Computed values

According to r2SCAN+rVV10, monoclinic C5H9LiO2 in P21/c has a mean Bader charge (Li) of 0.90 e, a mean Bader charge (H) of 0.01 e, a mean Bader charge (C) of 0.35 e and a mean Bader charge (O) of -1.36 e.
According to r2SCAN, AgInSiS4 in I-4 has an electrons per atom (filled shells, Ag 4d) of 9.8, a band centre from the valence band top (filled shells, Ag 4d) of -2.53 eV, an electrons per atom (filled shells, In 5s) of 1.0, a band centre from the valence band top (filled shells, In 5s) of -6.41 eV, an electrons per atom (filled shells, In 5p) of 1.5 and an electrons per atom (filled shells, Si 3p) of 2.2.